We ran PBE0-D3(BJ)/SMD//B3LYP-D4 on Si–N bond cleavage in Si(CH3)(OH)2-NHSiH3 (a cluster model of SiCN) by OH⁻ in aqueous solution (extra explicit waters: 3, etchant: 1 M, mechanism: associative) (remark: this method missed its lab check) and found that its relative Gibbs energy of the pre-reactive complex (25 °C, separated reactants as zero) is 5.7 kJ/mol, its relative Gibbs energy of TS1 (Si-O formation, 25 °C, separated reactants taken as zero) is 56.7 kJ/mol, its ΔG(INT) vs. separated reactants (adduct, 25 °C) is 44.6 kJ/mol, its Gibbs free energy of TS2 (Si–N bond cleavage with H transfer) relative to the separated reactants at 25 °C is 67.3 kJ/mol and its free energy of the product complex with respect to the isolated reactants at 25 °C is -33.9 kJ/mol.

We ran DFT (r2SCAN) on an O atom (bonded to 2 In and 2 Zn; 2.70 Å from the defect) at an O vacancy holding one H (charge +1; as H on metal; the missing O was bonded to 1 In and 3 Zn; nearest metals Zn at 1.9 Å, In at 1.9 Å, Zn at 2.0 Å, Zn at 3.1 Å and Zn at 3.2 Å) in low-density a-InGaZnO4 model with ρ = 4.75 g·cm⁻³ (remark: not checked against measurements; a learned potential made the glass; without the cell's charged background, about 0.2 eV higher per unit of positive charge; with the core hole its sign may differ) and found that its initial-state contribution to the O 1s binding energy shift from the average over O atoms in the defect-free film is 0.06 eV and its initial-state O 1s core-level binding energy shift relative to the same atom in the defect-free structure is -0.04 eV.

When the band of the torsion of OH bonded to Hf (mixed with the motion of the slab's own bonds; one mode per cell) at the reacting site before the step O-H* + MoO2Cl2 → O-MoO2Cl* + HCl on (-111) facet of monoclinic HfO2 hydroxylated to 2.3 terminal and 2.3 bridging OH sites per nm² (cell area 1.3 nm²) is calculated with DFT (PBEsol) (remark: such values missed their lab check in r2SCAN+rVV10; less sure, as it couples to atoms that were held), the harmonic normal-mode frequency is 553 cm^-1.

When Ni at the Σ9 (114)[1-10] symmetric tilt grain boundary in bcc W (one solute atom per 0.85 nm²) is calculated with DFT (r2SCAN) (remark: not checked against measurements), the solute energy at the fracture surface, left in place after cleavage, relative to substitutional solution in bulk W (negative = segregates) is -2.18 eV.

When the gas-phase reaction C6H5NH2 + SiH(OSiH3)3 → H2 + Si(OSiH3)3(NHC6H5) (second reactant: a molecular model of a hydride; surface modeled: silica) is calculated with ωB97X-D3(BJ), the bond length r(H–N) (reactant 1, reacting bond) is 1.01 Å, the Mayer bond order of the first reactant's reacting hydrogen–nitrogen bond is 0.98, the d(Si–H) of the reacting bond in the second reactant is 1.47 Å, the Mayer bond order (MBO) of the reactive Si–H bond in the second reactant is 0.97 and the Hirshfeld partial charge on Si at the reaction site of the second reactant is 0.56 e.

We ran transition-state theory on rev-vdW-DF2//r2SCAN+rVV10 on MoO2Cl2 adsorbed on a full inhibitor layer of butylphosphonic acid (bound by BuPO3H2 + OH* → PC4H10O3* + H2O; 3.4 per nm²), less one molecule per cell, on amorphous MoO3 with 4.1 OH per nm² (a model of molybdenum's native oxide) (1.46 nm² cell, gas at 10 Pa) (remark: not checked against measurements; one patch of a glass that a learned potential made; the reference layer relaxed to a lower form; with estimated vibrations) and found that its log10 θeq of the intact molecule at 400 °C, neglecting reactions is -10.0.

When TiO2 in the anatase structure with Ti-site substitution of 6 Zr per 8 f.u. (P-1, one SQS, σij = 0) is calculated with r2SCAN+rVV10 (remark: not checked against measurements), the mean Ti–X distance (X = bonded atom) is 1.974 Å, the effective CN of Ti atoms is 5.9, the mean Zr–X distance (X = bonded atom) is 2.083 Å and the effective CN of Zr atoms is 5.9.

We ran PBE0-D3(BJ)//ωB97X-D3(BJ) on gaseous TeF⁺ (triplet, cation of: tellurium monofluoride) (remark: the singlet is spin-contaminated, so the true gap is probably about twice this) and found that its singlet–triplet electronic energy gap (ES − ET) is 0.36 eV.

We ran r2SCAN+rVV10 on Ge on As's site in As2Se3 (C2/m) (on the 4i site with 6 Se neighbours at a mean 2.68 Å) and found that its number of unpaired electrons in the +1 charge state is 0.0, its number of unpaired electrons in the 0 charge state is 1, its number of unpaired electrons in the -1 charge state is 0.0 and its local magnetic moment on the Ge atom in charge state 0, within its PAW sphere is 0.16 μ_B.

We ran r2SCAN+rVV10//rev-vdW-DF2 on an adlayer of atomic C on Si-terminated NbSi2(10-12) (1.53 nm² cell) (remark: not checked against measurements; the surface itself rearranges) and found that its average formation energy per adsorbate at a coverage of 2.0 nm⁻², relative to gas-phase CH4 and H2 is 2.08 eV, its average formation energy per adsorbate at a coverage of 3.9 nm⁻², relative to gas-phase CH4 and H2 is 2.25 eV and its average formation energy per adsorbate at a coverage of 10.4 nm⁻², relative to gas-phase CH4 and H2 is 2.37 eV.

We ran HSE06 (relaxed in HSE06) on H_i in amorphous Ga2O3 (remark: a learned potential made the glass; not checked against measurements; the RPA puts such levels lower in energy) and found that its σ[ε(+1/-1)] across samples (lowest-energy site for each q, only the hydride for q = -1) is 0.18 eV and its sample-to-sample standard deviation of the ε(+1/-1) charge transition level, each charge state at its most stable site is 0.15 eV.

When the reaction cyclo[CH(SiI)CHCHCHCH]* → cyclo[CH(Si)CHCHCHCH]* + I* on Si-terminated TaSi2(10-12) is calculated with RPBE//rev-vdW-DF2 (remark: the barrier may be too low, as DFT didn't follow the whole path), the reaction barrier measured from the adsorbed reactant is 0.28 eV.

When the decomposition of surface-bound CH3C(O)CHCCH to surface-bound CH3CCHCCH and oxygen adatom on Mo(321) is calculated with non-spin-polarized r2SCAN+rVV10//rev-vdW-DF2 (remark: the same calculation in rev-vdW-DF2 missed its lab check; these minima needn't be the lowest), the forward barrier height from the neighboring reactant-side minimum to the saddle point is 0.105 eV and the reverse barrier height measured from the first local minimum past the saddle point is 0.760 eV.

When a C atom (in C3H9Si; bonded to 3 H and Si; one of 3 alike) of the adsorbed product of the step N-H* + SiMe3(NMe2) → N-SiMe3* + HNMe2 on NH2- and NH-covered beta-phase Si3N4(10-10) (4.5 and 4.5 per nm², respectively) (surface coverage 0.76 nm⁻²) is calculated with r2SCAN on r2SCAN+rVV10 geometries (remark: the product may have lower forms), the C Bader charge (ground state) is -0.72 e, the final-state Bader charge of C, including the core-hole charge is -1.37 e, the Bader electron gain ΔN of the adsorbate in response to core ionization (overestimates the transferred charge) is 0.11 and the spread of the C 1s initial-state shifts across like atoms (highest minus lowest) is 0.08 eV.

When the aqueous cleavage of the Si-Si bond of Si(OH)2F-SiH3 (a cluster model of silicon) by OH⁻ (3 further explicit waters, etchant at 1 mol/L, associative path) is calculated with PBE0-D3(BJ)/SMD//B3LYP-D4 (remark: this method missed its lab check; the change with temperature is unreliable), the log10 of the reaction rate per bond in 1/s from the Eyring equation at 80 °C with 1 M etchant is 5.2.

We ran hybrid DFT (HSE06) on F_S defect in a free-standing 1T-HfS2 monolayer (remark: such sites, shapes and spins missed their lab check) and found that its M_tot (spin only, q = +1) is 0.0 μ_B, its nearest-neighbor F–Hf distance in charge state +1 is 2.34 Å and its F Bader charge, charge state +1 is -0.84 e.